First-principles data

compound & symmetry & case & theory & remark & result \\
\hline
Sc2CuSiN4 & No. 187 & - & DFT (PBEsol) & - & lattice constant a 3.353 Å; lattice constant c 9.389 Å; density 4.316 g/cm³; mean distance to the nearest neighbour 1.941 Å \\
AlBN$_2$ & R3m & under biaxial strain of -0.5% in the (0001) plane & PET-MAD-S 1.6 (machine-learned potential) & without LO-TO splitting & highest zone-center phonon frequency 1050 cm⁻¹ \\
Y2BiO2 & I4/mmm & +0.75% biaxial strain in the (001) plane & DFT (PBEsol) & - & strain normal to the (001) plane -0.479 % \\
HfZrTi2Ir4Si4 & Pm & +4.5% shear strain between [100] and [010] & DFT (PBE) & - & calculated band gap 0.00 eV \\